[revPBE0] AlClS (No. 156): computed band gap = 5.75 eV
[HSE06] CaNOY (No. 123): computed band gap = 1.76 eV
[r2SCAN+D3(BJ)-ATM] In2Mg2S2Se3 (No. 164): computed band gap = 1.21 eV
[HSE06] AlIrMgTi (No. 216): computed band gap = 1.62 eV
[HSE06] CaMoO6Pb2 (No. 12): computed band gap = 2.28 eV
[HISS] O2Ti (No. 33), uniaxial strain ∥ [010]: +2%: computed band gap = 5.73 eV [expt.: unstrained O2Ti (phase not stated): band gap = 3.1 eV (298 K)]
[LC-ωPBE+SOC] CaSe4W (No. 88): computed band gap = 5.37 eV
[r2SCANh] CdMgSSe (No. 160): computed band gap = 2.29 eV